Calculations on TiRh$_4$ in I4/m with PBEsol yield a computed band gap E$_g$ of 0.0 eV.